DFT results

| Formula | Space group | Case | Theory | e²qQ/h of ²⁷Al [MHz] | Spin density integrated over the atom's Voronoi cell [electrons] |
|---|---|---|---|---|---|
| wurtzite AlN | P63mc | O on N's site next to Ti on Al's site, charge 0, spin 1, about Cs symmetry, nucleus: Al with 4 N at 1.84 to 1.90 Å, 3.16 Å from the atom with the most spin, mean of 2 alike | PBEsol on HSE06 geometries | -3.33 | 0.011 |
| alpha-Al2O3 | R-3c | Hf on Al's site next to a vacancy of Al, charge 0, spin 1, about C1 symmetry, nucleus: Al with 6 O at 1.82 to 1.98 Å, 1.93 Å from the atom with the most spin, mean of 2 alike | r2SCAN on HSE06 geometries | 3.17 | -0.006 |